Calculated properties

RPBE//rev-vdW-DF2 predicts that the reaction BHF* → BF* + H* on Mo(111) has an activation barrier from the adsorbed reactant of 0.14 eV.

r²SCAN+rVV10//rev-vdW-DF2 predicts that cleavage of hydrogen from surface-bound CH3N, with CH2N and H both staying adsorbed, on Al3Ta(110) terminated by aluminum (remark: not checked against measurements) has a reaction energy (each species adsorbed separately) of 1.10 eV.

PBEsol + Boltzmann transport with a constant relaxation time predicts that YWC2 in Pnma, No. 62 (geometry optimized at the r²SCAN level, axis convention b < a < c) (remark: the same calculation in r2SCAN missed its lab check on Hall coefficients for a constant mean free path; the mean Hall coefficient's sign depends on the scattering that is assumed; so anisotropic that a polycrystal's value can lie far from the mean) has an ordinary weak-field Hall coefficient at 295 K (negative if electron-like) (field along a) of 2.97 ×10⁻¹⁰ m³/C, an ordinary weak-field Hall coefficient at 295 K (negative if electron-like) (field along b) of -9.11 ×10⁻¹⁰ m³/C, an ordinary weak-field Hall coefficient at 295 K (negative if electron-like) (field along c) of 7.79 ×10⁻¹⁰ m³/C and an ordinary weak-field Hall coefficient at 295 K (negative if electron-like) (averaged over directions) of 0.551 ×10⁻¹⁰ m³/C.

ωB97M-V//r²SCAN+rVV10 predicts that the etch step (*O)2SiF2 + HF(g) + HF(g) → (*O)SiF3 + *OH + HF(g) (HF breaking the Si-O back bond, with a second HF as the proton's relay; once the site has reacted with 1 HF) on α-cristobalite SiO2(101) with 4.9 single silanols per nm² (1.63 nm² cell) (remark: r2SCAN+rVV10 missed its lab check on barriers; a higher saddle may lie on the way) has an activation barrier (from the adsorbed state) of 1.49 eV, a transition-state energy (relative to the separated reactants) of 0.26 eV and a reverse barrier (from the adsorbed products) of 1.07 eV.

HSE gives the N_O–Al_Hf complex in HfZrO4 in Pc, No. 7 (ordered phase of the alloy, minimum-energy defect configuration at each q) (remark: not checked against measurements) a relaxation volume (charge +3, Fermi level at the valence band top) of 2.8 Å³ and a relaxation volume (charge +3, Fermi level at the conduction band bottom) of 8.1 Å³.

HSE06 on r²SCAN+rVV10 geometries predicts that orthorhombic CaHfO3 has a theoretical band gap of 6.2 eV.

HSE06 on r²SCAN geometries gives an O atom (bonded to 2 In and 2 Zn at 2.01 to 2.23 Å) in non-crystalline In–Ga–Zn oxide with [In]:[Ga]:[Zn] = 3:1:2 (sample 7, generated by quenching, no defect introduced) (remark: such values missed their lab check; a learned potential made the glass) a quadrupole coupling C_Q of ¹⁷O of 1.71 MHz.

RPBE on r²SCAN geometries gives Ru in solid solution in W2C in P-31m, No. 162 (chemical potentials bounded by the elemental phases or spontaneous vacancy formation, competing compounds not considered) (remark: not checked against measurements) an equilibrium activation energy of diffusion as an interstitial, from its most stable site (W-rich) of 5.20 eV and an equilibrium activation energy of diffusion as an interstitial, from its most stable site (C-rich) of 5.26 eV.